Simulation summary

Formula; Case; Theory; Remark; Bader charge on Ge in the ground state [e]; Bader atomic charge q(Ge) in the core-hole final state, hole charge counted [e]; Initial-state ΔBE(Ge 3d5/2) range across like atoms (max − min) [eV]
clean Ge(100)-p(2×2) with buckled dimers; "surface Ge atom (bonded to 3 Ge, and to Al of the adsorbate; 0.2 Å below the adsorbate-free surface's top heavy atom; one of 2 alike) beside the adsorbed product of the step AlMe3 → AlMe2* + Me*, coverage 0.78 × 10¹⁴ cm⁻²"; r2SCAN on r2SCAN+rVV10 geometries; the product may have lower forms; -0.41; -0.64; 0.20